Zn6S2Se3Te (space group Cm), Br substituting for Se (site 2 of 3), 1 in 9
functional: LDA
remark: doubtful: it includes the strain energy of another functional's geometry
substitution energy: 1.29 eV

VTi₃Si₈ (space group C2), Ga on the Si site (site 5 of 6), 1 out of 24
functional: SevenNet-0 (machine-learned potential)
substitution energy: 0.43 eV

wurtz-stannite Cu₂MgSiS₄, In on the Si site, 1 out of 4
functional: GGA-PBEsol
substitution energy: 1.16 eV

LuMn4Al8 (space group C2/m), Pb substituting for Al (14-fold site), 1 in 16
functional: PET-OMat-S (machine-learned potential)
substitution energy: 1.81 eV